DFT results

When one impact of a neutral 25 eV H atom on fluorinated (-111) surface of monoclinic HfO2 with 18.3 fluorine atoms per square nanometer (θ = 0° from the surface normal, impact parameter b = 1.14 Å (F, height 1.0 Å) and 1.30 Å (Hf, depth 0.5 Å), T_slab = 0 K, depth = 0 at the topmost host atom, negative above) is calculated with r2SCAN molecular dynamics (remark: the slab is thin for this impact; one trajectory, not a mean), the projectile depth position (t = 5.7 fs) is 0.23 Å, the projectile depth position (t = 6.7 fs) is 0.84 Å, the projectile depth position (t = 14.8 fs) is 4.89 Å, the projectile depth position (t = 25.5 fs) is 5.24 Å, the projectile depth position (t = 30.4 fs) is 4.99 Å and the projectile depth position (t = 34.3 fs) is 6.68 Å.
When one impact of a neutral 15 eV He atom on W(100) without adsorbates (0° off-normal, 0 K slab, initial line of flight 0.81 Å from W in the top layer and 1.67 Å from W at z = 1.5 Å, depth z positive into the slab from the outermost host atom) is calculated with r2SCAN molecular dynamics (remark: one trajectory, not a mean), the projectile depth position (t = 14.1 fs) is -0.60 Å, the projectile depth position (t = 16.8 fs) is -0.55 Å, the projectile depth position (t = 22.5 fs) is -0.63 Å, the projectile depth position (t = 28.5 fs) is -1.54 Å, the projectile depth position (t = 31.1 fs) is -2.08 Å and the projectile depth position (t = 36.1 fs) is -3.16 Å.
We ran r2SCAN molecular dynamics on one impact of a neutral 6.8 eV Xe atom on bare Pt(111) (incident at 30° from the normal, on a line that passes 1.91 Å from Pt at the top and 0.58 Å from Pt at the top, slab at 0 K, depths below the host's highest atom, negative above it) (remark: one trajectory, not a mean) and found that its projectile depth position (t = 1.3 fs) is -4.36 Å, its projectile depth position (t = 24 fs) is -3.74 Å, its projectile depth position (t = 44.4 fs) is -3.17 Å, its projectile depth position (t = 64.9 fs) is -2.61 Å, its projectile depth position (t = 86.6 fs) is -2.07 Å and its projectile depth position (t = 119.7 fs) is -1.66 Å.
When one impact of a neutral 25 eV He atom on p(2×2) asymmetric-dimer model of clean Si(100) (0° off-normal, 0 K slab, initial line of flight 1.79 Å from Si in the top layer and 0.84 Å from Si at z = 1.4 Å, depth z positive into the slab from the outermost host atom) is calculated with r2SCAN molecular dynamics (remark: one trajectory, not a mean), the projectile depth position (t = 453.6 fs) is 1.96 Å.
We ran r2SCAN molecular dynamics on one impact of a neutral 5 eV Ar atom on graphite cut parallel to the (0001) plane (incidence angle 45° from the surface normal, impact parameters 1.90 and 1.47 Å to two top-layer C atoms, slab at 0 K, depth measured from the topmost host atom, positive inward) (remark: one trajectory, not a mean) and found that its projectile depth position (t = 1.3 fs) is -3.41 Å, its projectile depth position (t = 15.6 fs) is -2.91 Å, its projectile depth position (t = 28.6 fs) is -2.49 Å, its projectile depth position (t = 44.2 fs) is -2.12 Å, its projectile depth position (t = 49.4 fs) is -2.05 Å and its projectile depth position (t = 62.4 fs) is -2.02 Å.